Simulation summary

Compound	Space group	Case	Functional	Remark	Result
cubic gallium arsenide	-	complex formed by a N-on-As substitution and a Se-on-As substitution, charge +1, atom: N with 4 Ga at 2.03 to 2.09 Å, part of the defect	r2SCAN ΔSCF	such values missed their lab check; one k-point can split like atoms by about 0.3 eV	ΔE$_{B}$(N 1s) relative to N_As (q = 0) 0.29 eV; initial-state N 1s binding-energy shift with respect to the N_As defect with charge 0 0.28 eV; final-state component of the N 1s CLS (vs. N_As with q = 0) 0.01 eV
metal-insulator-metal stack (amorphous Ta$_{2}$O$_{5}$, TiN(001) electrodes, O excess of 5.2 atoms/nm²)	-	N atom (bonded to 1 C at 1.39 Å, 2 Ti at 1.99 to 2.27 Å and 1 Ta at 2.21 Å; bonded to the added C; 1.4 Å outside the electrode's outer plane) at C on O's site (in the electrode's outer plane) in a stack	LAK ΔSCF on r2SCAN geometries	atoms' shifts narrowly missed their lab check; one small model of the interface; includes a wider rearrangement of the stack; atoms move off their sites	N 1s core-level shift relative to the same atom in the defect-free structure 0.96 eV
hydroxyl-terminated bixbyite In$_{2}$O$_{3}$(111) with 3.4 bridging OH groups per square nanometer	-	N atom (in C12H33HfN4; bonded to 2 C and Hf; N-C 1.47 Å, N-Hf 2.11 Å) of reacted Hf(NEtMe)4 (turned into C12H33HfN4 (with H from the slab, on O)), coverage 0.56 per nm²	r2SCAN ΔSCF on r2SCAN+rVV10 geometries	not checked against measurements; other products may be lower	N 1s core-level shift relative to N bonded to 2 C and one Hf in gas-phase Hf(NEtMe)4 -0.18 eV; initial-state N 1s binding energy shift with respect to N bound to 2 C and Hf in gaseous TEMAH 0.99 eV; final-state component of ΔBE(N 1s) vs. N bound to 2 C and Hf in Hf(NEtMe)4(g) -1.17 eV
bare MgO(100)	-	N atom (bonded to 2 C and Hf) of intact adsorbed Hf(NEtMe)4, coverage 0.71 per nm²	HSE06 ΔSCF on r2SCAN+rVV10 geometries	not checked against measurements	N 1s core-level shift relative to N bonded to 2 C and one Hf in gas-phase Hf(NEtMe)4 -1.07 eV
ZrO$_{2}$(-111) (monoclinic, clean surface)	-	N atom (bonded to 2 C and Zr; one of 2 alike) of intact adsorbed Zr(NMe2)4, coverage 0.75 per nm²	HSE06 ΔSCF on r2SCAN+rVV10 geometries	not checked against measurements; at best metastable, as a reacted form is lower	N 1s core-electron binding energy shift (ΔCEBE) from N attached to 2 C and one Zr in gaseous Zr(N(CH3)2)4 -0.59 eV
zinc-blende gallium phosphide	-	complex formed by a N-on-P substitution and a Te-on-P substitution, charge +1, atom: N with 4 Ga at 2.01 to 2.07 Å, part of the defect	PBEsol ΔSCF on r2SCAN geometries	such values missed their lab check; one k-point can split like atoms by about 0.3 eV	ΔE$_{B}$(N 1s) relative to N_P (q = 0) 0.31 eV
HZO	Pc	complex formed by a N-on-O substitution and a Ta-on-Hf substitution, polar orthorhombic phase, Hf and Zr in alternate (001) planes, charge 0, on the O site with 2 Hf at 2.13 to 2.25 Å and 2 Zr at 2.13 to 2.26 Å, atom: N with 1 Ta at 1.97 Å, 2 Zr at 2.12 to 2.23 Å, 1 Hf at 2.25 Å and 2 O at 2.50 to 2.51 Å, part of the defect	PBEsol ΔSCF on r2SCAN geometries	such values missed their lab check	ΔE$_{B}$(N 1s) relative to N_O (q = -1) 0.52 eV
Si$_{4}$O$_{5}$N$_{2}$-on-silicon system with (001) substrate orientation	-	N atom (bonded to 3 Si at 1.74 to 1.82 Å; 3.5 Å from the defect's centre; 1.9 Å into the amorphous Si4O5N2 from the interface) at a Si dangling bond (backed by three Si, a centre of the Pb family) with P in place of the Si (charge 0; 0.9 Å into the Si from the interface) in a stack	PBEsol ΔSCF on HSE06 geometries	atoms' shifts narrowly missed their lab check; one small model of the interface	N 1s chemical shift from the average binding energy in the bulk-like region of the amorphous Si$_{4}$O$_{5}$N$_{2}$ in the absence of the defect 0.04 eV; initial-state contribution to the N 1s core-level shift relative to the mean line position inside defect-free amorphous Si$_{4}$O$_{5}$N$_{2}$ 0.65 eV; final-state contribution to the N 1s core-level shift relative to the mean line inside defect-free amorphous Si$_{4}$O$_{5}$N$_{2}$ -0.61 eV
metal-insulator-metal stack (amorphous SiO$_{2}$, TiN(001) electrodes, O excess of 1.7 atoms/nm²)	-	N atom (bonded to 5 Ti at 2.04 to 2.11 Å; 2.1 Å from the defect's centre; 2.2 Å into the electrode from the electrode's outer plane) at a Ti vacancy (in the electrode's outer plane) in a stack	PBEsol ΔSCF on r2SCAN geometries	atoms' shifts narrowly missed their lab check; one small model of the interface	N 1s core-level shift relative to the same atom in the defect-free structure -0.71 eV; initial-state term of ΔE$_{B}$(N 1s) relative to the same atom in the defect-free model -0.65 eV; N 1s ΔBE, final-state part (with defect minus without, same atom) -0.06 eV
alpha-gallium nitride	-	complex formed by an In-on-Ga substitution and interstitial Be, charge +2, atom: N with 1 Be at 1.63 Å, 3 Ga at 2.02 to 2.03 Å and 1 In at 2.21 Å, 1.6 Å from the defect	r2SCAN ΔSCF	such values missed their lab check	ΔBE(N 1s) vs. defect-free bulk 1.27 eV; initial-state term of ΔE$_{B}$(N 1s) (defective minus perfect crystal) 1.30 eV; final-state term of the N 1s CLS (referenced to the defect-free bulk) -0.03 eV
pristine Pd(111)	-	N atom (bonded to 2 C and Hf, and to Pd of the surface; one of 2 alike) of intact adsorbed Hf(NMe2)4, coverage 0.95 per nm²	PBEsol ΔSCF on r2SCAN+rVV10 geometries	not checked against measurements	N 1s core-level shift relative to N bonded to 2 C and Hf in gas-phase Hf(NMe2)4 (adsorbate-free surface's work function added) 0.19 eV
bare monoclinic HfO2(-111)	-	N atom (in C4H12NSi; bonded to 2 C and Si, and to Hf of the surface) of the adsorbed product of the step SiH2(NEt2)2 → SiH2(NEt2)* + NEt2*, coverage 0.76 per nm²	r2SCAN ΔSCF on r2SCAN+rVV10 geometries	not checked against measurements; the product may have lower forms	ΔBE(N 1s) relative to N bonded to 2 C and Si in vapor-phase SiH2(NEt2)2 0.80 eV; initial-state part of the N 1s shift (relative to N bonded to 2 C and Si in gaseous SiH2(NEt2)2) 1.99 eV; final-state (screening) part of the N 1s shift (relative to N bonded to 2 C and Si in gaseous SiH2(NEt2)2) -1.19 eV
β-Si$_{3}$N$_{4}$(0001) (6.0 OH/nm², 6.0 NH/nm²)	-	N atom (in C11H24HfN3; bonded to H, 2 C and Hf) of reacted HfCp(NMe2)3 (turned into C11H24HfN3 (with H from the slab, on O)), coverage 0.67 per nm²	HSE06 ΔSCF on r2SCAN+rVV10 geometries	not checked against measurements; the surface is metastable, as it has a lower form; other products may be lower	N 1s CLS referenced to N bonded to 2 C and Hf in free CpHf(NMe2)3, average of 3 like atoms 2.56 eV
(2×2)-O_fcc/Ir(111) at θ_O = 0.25	-	N atom (bonded to 2 C and Si) of intact adsorbed SiH3(NEt2), coverage 0.98 per nm²	RPBE ΔSCF on r2SCAN+rVV10 geometries	not checked against measurements; at best metastable, as a reacted form is lower	core-level N 1s binding-energy shift (relative to N bonded to 2 C and Si in gaseous SiH3(NEt2), after adding the adsorbate-free surface's work function) -0.22 eV
bare Ge(100), with buckled dimers (p(2×2))	-	N atom (bonded to 2 C and Zr) of intact adsorbed ZrCp(NMe2)3, coverage 0.78 per nm²	r2SCAN ΔSCF on r2SCAN+rVV10 geometries	not checked against measurements; less sure, as electrons probably drifted into a level that the hole pulls down	N 1s core-level shift (CLS) vs. gas-phase CpZr(NMe2)3 N bonded to 2 C and Zr, mean of 3 alike atoms 1.26 eV; final-state (screening) part of the N 1s shift (relative to N bonded to 2 C and Zr in gaseous ZrCp(NMe2)3, a mean over 3 such atoms) -1.58 eV
uncovered (100) face of Si$_{0.5}$Ge$_{0.5}$, reconstructed into asymmetric dimers with primitive (2×2) periodicity	-	N atom (bonded to 2 C and Si, and to Si of the surface) of intact adsorbed SiMe2(NMe2)2, coverage 0.82 per nm²	HSE06 ΔSCF on r2SCAN+rVV10 geometries	not checked against measurements; one random arrangement of the alloy; at best metastable, as a reacted form is lower	ΔE$_{b}$(N 1s) vs. N bound to 2 C and one Si in gaseous (CH3)2Si[N(CH3)2]2 1.50 eV
hydroxylated wurtzite ZnO(10-10) with 3.0 on-top OH, 3.0 μ-OH and 3.0 H$_{2}$O per square nanometre	-	N atom (in C4H13N2Si; bonded to 2 C and Si; accepting an H bond from O) of the adsorbed product of the step O-H* + SiH(NMe2)3 → O-SiH(NMe2)2* + HNMe2, coverage 0.75 per nm²	HSE06 ΔSCF on r2SCAN+rVV10 geometries	not checked against measurements; the product may have lower forms	N 1s core-electron binding energy shift (ΔCEBE) from N attached to 2 C and one Si in gaseous (Me2N)3SiH -0.09 eV
hydroxylated anatase TiO2(001), with 4.7 terminal OH per nm²	-	N atom (in C11H24HfN3; bonded to 2 C and Hf; N-C 1.44 to 1.45 Å, N-Hf 2.01 Å) of reacted HfCp(NMe2)3 (turned into C11H24HfN3 (with H from the slab, on O)), coverage 0.78 per nm²	HSE06 ΔSCF on r2SCAN+rVV10 geometries	not checked against measurements; the real surface's full reconstruction is left out; other products may be lower	N 1s CLS referenced to N bonded to 2 C and Hf in free CpHf(NMe2)3, average of 3 like atoms -0.14 eV
α-cristobalite SiO2(101) with 4.9 single silanols per nm²	-	N atom (in C12H29HfN3; bonded to 2 C and Hf; N-C 1.46 Å, N-Hf 2.02 Å; one of 2 alike) of the adsorbed product of the step O-Hf(NEt2)3* + H → O-Hf(NEt2)2(NEtCHMe)* + H2 (earlier: Hf(NEt2)4 binds at O-H and loses NEt2 as HNEt2), coverage 0.61 per nm²	r2SCAN ΔSCF on r2SCAN+rVV10 geometries	not checked against measurements; the product may have lower forms	core-level N 1s binding-energy shift relative to N bonded to 2 C and Hf in gaseous Hf(NEt2)4 0.09 eV; initial-state part of the N 1s shift (relative to N bonded to 2 C and Hf in gaseous Hf(NEt2)4) 0.62 eV
Si$_{3}$N$_{4}$/GaN structure with polar interfaces	-	N atom (bonded to 1 H at 1.02 Å and 2 Si at 1.75 to 1.89 Å; 3.5 Å from the defect's centre; 1.9 Å into the amorphous Si3N4 from the interface at the N face (000-1) of GaN) at an N vacancy (charge -1; 5.3 Å into the amorphous Si3N4 from the interface at the N face (000-1) of GaN) in a stack	HSE06 ΔSCF	atoms' shifts narrowly missed their lab check; one small model of the interface	N 1s core-level shift relative to the same atom in the defect-free structure -0.73 eV
Si3N4 on the polar faces of Al0.25Ga0.75N	-	N atom (bonded to 1 N at 1.53 Å and 2 Si at 1.81 to 1.86 Å; 0.0 Å from the defect's centre; 3.4 Å into the amorphous Si3N4 from the interface at the N face (000-1) of Al0.25Ga0.75N) at an N dangling bond (backed by two Si) (charge +1; 3.4 Å into the amorphous Si3N4 from the interface at the N face (000-1) of Al0.25Ga0.75N) in a stack	r2SCAN ΔSCF on HSE06 geometries	atoms' shifts narrowly missed their lab check; one small model of the interface; the defect has rebonded away from its first site; includes this model's interface dipole	N 1s core-level shift relative to the mean binding energy inside defect-free Al$_{0.25}$Ga$_{0.75}$N 1.93 eV
monoclinic HfO2(010) between TiN(001) electrodes with 7.5 more O per nm²	-	N atom (bonded to 6 Ti at 2.09 to 2.24 Å; 2.9 Å from the defect's centre; 4.4 Å into the electrode from the electrode's other outer plane) at O on N's site (4.4 Å into the electrode from the electrode's outer plane) in a stack	PBEsol ΔSCF on r2SCAN geometries	atoms' shifts narrowly missed their lab check; one small model of the interface	N 1s core-level shift relative to the same atom in the defect-free structure -0.11 eV; initial-state term of ΔE$_{B}$(N 1s) relative to the same atom in the defect-free model -0.10 eV; N 1s ΔBE, final-state part (with defect minus without, same atom) -0.01 eV
wurtzite aluminum nitride	P6$_{3}$mc	complex formed by a Ga-on-Al substitution and a Zr-on-Al substitution, charge +1, atom: N with 2 Al at 1.90 Å, 1 Ga at 1.97 Å and 1 Zr at 2.06 Å, 2.0 Å from the defect	r2SCAN ΔSCF	such values missed their lab check	ΔBE(N 1s) vs. defect-free bulk 0.67 eV; initial-state term of ΔE$_{B}$(N 1s) (defective minus perfect crystal) 1.03 eV; final-state term of the N 1s CLS (referenced to the defect-free bulk) -0.36 eV
Al2O3 on Al0.25Ga0.75N(0001)	-	N atom (bonded to 1 H at 1.01 Å, 1 Al at 1.90 Å and 2 Ga at 1.97 Å; bonded to the added H; 6.4 Å into the Al0.25Ga0.75N from the interface at the N face (000-1) of Al0.25Ga0.75N) at interstitial H (charge +1; 5.4 Å into the Al0.25Ga0.75N from the interface at the N face (000-1) of Al0.25Ga0.75N) in a stack	r2SCAN ΔSCF on HSE06 geometries	atoms' shifts narrowly missed their lab check; one small model of the interface; the glass has partly ordered	N 1s core-level shift relative to the mean binding energy inside defect-free Al$_{0.25}$Ga$_{0.75}$N 1.38 eV
nitrided 4H-SiC/SiO$_{2}$ stack with (0001) and (000-1) interfaces	-	N atom (bonded to 1 H at 1.03 Å and 3 Si at 1.87 to 1.96 Å; bonded to the added H; 0.9 Å into the 4H-SiC from the interface at the C face (000-1) of 4H-SiC) at interstitial H (charge +1; 0.1 Å into the amorphous SiO2 from the interface at the C face (000-1) of 4H-SiC) in a stack	HSE06 ΔSCF	atoms' shifts narrowly missed their lab check; one small model of the interface	N 1s core-level shift relative to the same atom in the defect-free structure 2.66 eV
pristine Ru(0001)	-	N atom (bonded to 2 C and Mo) of intact adsorbed Mo(NtBu)2(NMe2)2, coverage 0.63 per nm²	r2SCAN ΔSCF on r2SCAN+rVV10 geometries	not checked against measurements; partly dissociated, with a bond stretched by over 18%	core-level N 1s binding-energy shift (relative to N bonded to 2 C and Mo in gaseous Mo(NtBu)2(NMe2)2, after adding the adsorbate-free surface's work function) -0.25 eV; initial-state part of the N 1s shift (relative to N bonded to 2 C and Mo in gaseous Mo(NtBu)2(NMe2)2, after adding the adsorbate-free surface's work function) 1.75 eV; final-state (screening) part of the N 1s shift (relative to N bonded to 2 C and Mo in gaseous Mo(NtBu)2(NMe2)2, after adding the adsorbate-free surface's work function) -2.00 eV
SiO$_{2}$-covered Si$_{3}$N$_{4}$ (model 2)	-	N atom (bonded to 3 Si at 1.73 to 1.77 Å; 3.2 Å from the defect's centre; 5.2 Å into the amorphous Si3N4 from the other interface) at a Si dangling bond (backed by three N) (charge -1; 5.4 Å into the amorphous Si3N4 from the interface) in a stack	HSE06 ΔSCF	atoms' shifts narrowly missed their lab check; one small model of the interface; the defect has rebonded away from its first site	N 1s core-level shift relative to the same atom in the defect-free structure -0.22 eV